Simulation summary

When CHC(C)OH(a) → CHC(C)O(a) + H(a) on the Cu(111) facet is calculated with rev-vdW-DF2, the O-H distance in the transition state (breaking bond) is 1.48 Å, the magnitude of the transition state's imaginary frequency (rigid slab) is 1220 cm-1, the net Bader charge on the adsorbate in the transition state is -0.96 e and the zero-point correction to the forward barrier is -0.26 eV.

When a surface Mo atom (bonded to H and 10 Mo, and to Si of the adsorbate; level with the adsorbate-free surface's top heavy atom) beside the adsorbed product of the step SiHMe3 → SiMe3* + H* on bare Mo(110) surface (coverage = 0.89/nm2) is calculated with r2SCAN ΔSCF on r2SCAN+rVV10 geometries (remark: its lab check passed, but had no case like this; the product may have lower forms), the core-level Mo 3d5/2 binding energy (from the Fermi level, calibrated to one measured line) is 227.71 eV, the core-level Mo 3d5/2 binding-energy shift (relative to the substrate's own line) is -0.19 eV, the initial-state part of the Mo 3d5/2 shift (relative to the substrate's own line) is -0.10 eV and the final-state (screening) part of the Mo 3d5/2 shift (relative to the substrate's own line) is -0.09 eV.

When Ga on Zn's site next to a vacancy of Zn in wurtzite ZnO (P63mc) (charge +1, spin 1, about Cs symmetry, nucleus: Zn with 4 O at 1.94 to 2.00 Å, 2.0 Å from the atom with the most spin, mean of 2 alike, the higher in isotropic coupling's size of 2 such) is calculated with r2SCAN on HSE06 geometries (remark: the isotropic part lacks core polarization), the isotropic ⁶⁷Zn hyperfine coupling a is -10.6 MHz and the axial ⁶⁷Zn hyperfine coupling b (A∥ = a + 2b) is -1.25 MHz.

When polar orthorhombic ZrO<sub>2</sub> (space group Pca2_1) with compensating V_O on 3.12% of O sites and Y on 12.5% of cation sites, the dopants filling adjacent cation planes normal to the b axis in turn (unstressed, Zr<sub>28</sub>Y<sub>4</sub>O<sub>62</sub> simulation cell, uniform polarization switching through a tetragonal intermediate structure) is calculated with LDA (remark: not checked against measurements; the polar phase is strongly distorted; includes an atom's hop to another site), the switching barrier is 3.6 meV per formula unit and the energy of the reversed state relative to the start, with the dopants left in place is 0.0 meV per formula unit.

We ran rev-vdW-DF2 on an ordered monolayer of the amine C6H7N (R-NH2 → RNH2*, R = phenyl) on bare TiN(100) (3.2 molecules per nm², 2 per cell) and found that its mean number of bonds to the surface is 1 per molecule and its mean bond length from the molecule's N to the surface's Ti is 2.34 Å.

When an interstitial boron atom (B<sub>i</sub>) in orthorhombic TiSi (Pnma) (most favorable B site, 2 Si + 4 Ti coordination, μ_B = μ(α-rhombohedral B)) is calculated with PBEsol on rescaled r2SCAN geometries (remark: not checked against measurements), the solution energy (without zero-point energy) is 1.30 eV.

We ran r2SCAN + Landauer transport on the hcp Ru(0001) / Rh2Si-terminated MnP-type RhSi(101) junction (bottom layer first, 12 lower to 3 upper surface cells, strain at most 2.1%, close-packed rows parallel) (remark: this method missed its lab check on sharp joins of pure metals; an idealized interface; may not be converged; sensitive to the cell, as the crystal has few channels) and found that its specific resistance is 5.47 fΩ m², its mean electron reflection probability (incident from the lower Ru) is 92.8 %, its mean electron reflection probability (incident from the upper RhSi) is 38.6 % and its Landauer conductance per area is 0.1201 ×10¹⁵ S/m².

We ran r2SCAN on r2SCAN+rVV10 geometries on an N atom (bonded to 2 H and N; donating an H bond to O) of intact adsorbed N2H4 on (111) surface of iridium with 25% of its fcc hollows occupied by oxygen in a 2×2 superstructure (coverage = 0.98/nm2) and found that its Bader charge of N (ground state) is -0.78 e, its Bader charge of N (with the core hole, counting its charge) is -0.96 e and its adsorbate's gain of Bader electrons with the core hole (which overstates the charge transfer) is 0.45.

We ran optB88-vdW//r2SCAN+rVV10 on the reaction O-H* + Ru(acac)2(CO)2 → O-Ru(acac)(CO)2* + Hacac (Ru(acac)2(CO)2 = bis(acetylacetonato)dicarbonylruthenium) at a full inhibitor layer of bis(dimethylamino)dimethylsilane (bound by SiMe2(NMe2)2 + H* → SiC4H12N* + C2H7N; 0.7 per nm²) on methylated amorphous SiO<sub>2</sub> with 2.8 × 10¹⁴ Si-CH<sub>3</sub>/cm² and 1.4 × 10¹⁴ OH/cm² (SiOCH model) (lateral cell area: 1.45 nm²) (remark: not checked against measurements; one patch of a glass that a learned potential made; the slab may have a lower form) and found that its reaction energy (from the separated reactants to the adsorbed products) is -0.04 eV and its reaction energy (from the separated reactants to the separated products) is 1.36 eV.

We ran PBE0-D3(BJ)/SMD//B3LYP-D4 on the breaking of the B-N bond in a cluster model of SiBN, B(OH)<sub>2</sub>-NHSiH<sub>3</sub>, on reaction with OH⁻ in the aqueous phase (microsolvated by 3 extra waters, 1 mol/L etchant, associative route) (remark: this method missed its lab check) and found that its Gibbs energy of the product complex relative to the separated reactants (25 °C) is -19.7 kJ/mol.

When the reaction HfCp(NMe2)3 → C11H22HfN3* + H* (by C-H scission; HfCp(NMe2)3 = (cyclopentadienyl)tris(dimethylamido)hafnium) at a full inhibitor layer of benzenethiol (bound by PhSH → C6H5* + S* + ½ H2; 1.9 per nm²) on pristine Ru(0001) (A = 1.57 nm², P = 10 Pa) is calculated with transition-state theory on optB88-vdW//r2SCAN+rVV10 (remark: not checked against measurements; a product has no bond to the surface, and might desorb; assumes that the H is carried off; the inhibitors move aside, over an unknown barrier; with estimated vibrations), the log10 of the net rate per site in s⁻¹, ignoring competing reactions (150 °C) is -12.4, the log10 of the net rate per site in s⁻¹, ignoring competing reactions (250 °C) is -11.4 and the log10 of the net rate per site in s⁻¹, ignoring competing reactions (350 °C) is -10.7.

When C15 LaNi2 (Fd-3m) (r2SCAN structure) is calculated with PBEsol + Boltzmann transport with a constant mean free path (remark: not checked against measurements), the transverse orbital magnetoresistance Δρ/ρ (averaged over three axes, with field times mean free path at 100 T nm) is 0.58 %, the transverse orbital magnetoresistance Δρ/ρ (averaged over three axes, with field times mean free path at 1000 T nm) is 34 %, the longitudinal orbital magnetoresistance Δρ/ρ (averaged over three axes, with field times mean free path at 100 T nm) is 0.13 % and the longitudinal orbital magnetoresistance Δρ/ρ (averaged over three axes, with field times mean free path at 1000 T nm) is 3.4 %.

We ran rev-vdW-DF2 on ScHBr2 adsorbed on Al/Sc-terminated Al3Sc(111) and found that its Sc-H bond length within the adsorbate is 2.06 Å.

We ran rev-vdW-DF2 on r2SCAN+rVV10 geometries on single Au atom on freestanding h-BN monolayer with a 21.8° tilt grain boundary of pentagon-heptagon (5-7) pairs containing N-N bonds (remark: not checked against measurements) and found that its barrier to pass through the sheet from where it lands (from above) is 3.73 eV and its barrier to pass through the sheet from where it lands (from below) is 3.82 eV.

We ran rev-vdW-DF2 on Rh(acac)3 adsorbed on Rh(111) precovered with 1.3 acac per nm² (1.57 nm² cell, acac: acetylacetonate) (remark: this method missed its lab check on clean surfaces) and found that its adsorption energy (negative if bound) is -1.82 eV and its change in adsorption energy from the clean surface (positive if weaker) is 0.62 eV.

We ran r2SCAN+rVV10 on the ligand transfer O* + NbCl5 → O-NbCl4* + Cl*, which hands Cl to a top Zr atom (originally bonded to 6 O) on clean monoclinic ZrO<sub>2</sub>(-111) surface (lateral cell area of 1.33 nm²) and found that its zero-point correction to the activation barrier (from the adsorbed state) is 0.00 eV, its zero-point correction to the transition-state energy (relative to the separated reactants) is 0.03 eV, its zero-point correction to the adsorption energy before reaction is 0.03 eV and its zero-point correction to the reaction energy (from the separated reactants to the product) is 0.04 eV.